First-principles data

## hexagonal Mg7Li (P-6m2, #187)
PET-OMAD-S (machine-learned potential) results
volume per atom: 21.9 Å³ per atom

## cubic Tl3PBr6 (Fm-3m, #225), at 0.5 GPa
DFT (PBE) results
volume per atom: 35.1 Å³ per atom

## monoclinic ZrCl4 (C2/c, #15), lattice fixed to that of TiCl4
PBE+D3(BJ) results
remark: without LO-TO splitting
top zone-centre optical mode: 396 1/cm

## orthorhombic SnGe2SiO8 (Imm2, #44), at 4 GPa
DFT (PBE) results
computed direct band gap: 1.906 eV

## trigonal Sn6N (P-31c, #163)
rev-vdW-DF2 results
mass density: 7.249 g/cc
mean distance to the closest neighbouring atom: 2.461 Å
a-axis length: 5.914 Å
lattice constant c: 10.99 Å
average distance from the N site to its 6 nearest neighbors: 2.461 Å

## hexagonal AgCuAl2 (P-6m2, #187)
PET-OMat-S (machine-learned potential) results
lowest optical phonon frequency at Γ (imaginary shown as negative): 67.62 1/cm

## tetragonal HfO2, under biaxial strain of +2% in the (001) plane
mBJ results
computed band gap: 5.90 eV
observed: unstrained HfO2 (monoclinic, P21/c): band gap = 5.7 eV

## HfMo2N3 (P-6m2), +2.4% biaxial strain in the (0001) plane
SCAN results
near-Fermi-level density of states (DOS, window half-width ≈ 0.4 eV): 0.423 states/eV per atom

## ScInGaN3 (Imm2)
DFT (PBEsol) results
remark: without LO-TO splitting
top zone-centre optical mode: 633 1/cm

## trigonal Al4TeSeS2 (P3m1, #156), under biaxial strain of +1% in the (0001) plane
DFT (PBE) results
remark: doubtful: it includes the strain energy of another functional's geometry
E_strain: -2.588 meV per atom

## ZrSnSe4 (P2/m), -3% biaxial strain in the (100) plane
PBE+D3(BJ) results
remark: doubtful: the k-mesh, or the interpolation on it, may be too coarse
near-Fermi-level density of states (DOS, window half-width ≈ 0.2 eV): 0.229 states/eV per atom

## Mg2Zn2Se3Te (Cm)
revPBE results
computed direct band gap: 1.463 eV

## trigonal ordered SnS1.25Se0.75 (P3m1, #156), under biaxial strain of -3% in the (0001) plane
DFT-LDA results
volume per atom: 22.0 Å³ per atom

## tetragonal AlNbO4 (I-4m2, #119), lattice fixed to that of ScNbO4
DFT (PBEsol) results
incompressibility: 104 GPa

## hexagonal MoReS4 (P-6m2, #187), lattice fixed to that of MoReSe4
DFT-LDA results
near-Fermi-level density of states (DOS, window half-width ≈ 0.2 eV): 0.533 states/eV per atom

## wurtzite GaN (P63mc), +3% biaxial strain in the (11-20) plane
GW (G0W0 from PBE) results
computed band gap: 2.49 eV
observed: unstrained GaN (2H, P63mc): band gap = 3.4 eV